First-principles data

compound & case & functional & remark & result \\
\hline
interstitial S in the Ti(0001) subsurface & S: 1.9 at./nm², strongest-binding site 2.15–4.3 Å deep & BEEF-vdW on rescaled rev-vdW-DF2 geometries & the same calculation in rev-vdW-DF2 missed its lab check on pure metals; magnetic, but relaxed without spin & ΔE_abs of S vs. gas-phase H2S − H2 (negative = exothermic) -1.97 eV; energy relative to adsorbed S 1.35 eV \\
interstitial P in the Pd(100) subsurface & P: 1.6 at./nm², strongest-binding site 2.15–4.3 Å deep & r2SCAN+rVV10 on rescaled rev-vdW-DF2 geometries & the same calculation in rev-vdW-DF2 missed its lab check on pure metals & incorporation energy of P with μ_P = E(PH3) − 3/2 E(H2) (gas-phase molecules, negative when exothermic) -1.49 eV; energy relative to adsorbed P 1.60 eV \\
subsurface interstitial F under the Si-terminated PtSi(011) surface & axes b < a < c, 1.3 F atoms/nm², most stable site up to 2.37 Å deep & RPBE on rescaled rev-vdW-DF2 geometries & the same calculation in rev-vdW-DF2 missed its lab check on pure metals & energy of absorption per F atom from HF gas, releasing ½ H2 gas (negative for exothermic uptake) 1.69 eV; energy relative to adsorbed F 3.34 eV \\
interstitial B in the W(100) subsurface & 1.2 × 10¹⁴ B atoms/cm², most stable position down to a depth of 2.15 Å & rev-vdW-DF2 & this method missed its lab check on pure metals; a host atom moved far off its site & incorporation energy of B with μ_B = E(BH3) − 3/2 E(H2) (gas-phase molecules, negative when exothermic) -0.76 eV; energy relative to adsorbed B 1.72 eV \\